{"compound": "Sn2CuCo", "space_group": "P-3m1", "system": "(11-20) in-plane biaxial strain of -1.5%, no out-of-plane cell relaxation", "method": "r2SCAN meta-GGA", "mean distance to the nearest neighbour [Å]": 2.532, "shortest distance from Co to its first shell of neighbours [Å]": 2.505, "longest distance from Co to its first shell of neighbours [Å]": 2.563}